Computed values

When a surface Al atom (bonded to 3 N, and to F of the adsorbate; 0.1 Å below the adsorbate-free surface's top heavy atom) beside reacted hexafluoroacetylacetone (enol) (split into C5H2F5O2 (on Al and N) and F (on Al)) on clean (10-10) surface of AlN (coverage = 1.08/nm2) is calculated with HSE06 ΔSCF on r2SCAN+rVV10 geometries (remark: its lab check passed, but had no case like this; other products may be lower), the E$_B$(Al 2p3/2) − E$_B$(substrate Al 2p3/2) is 0.94 eV.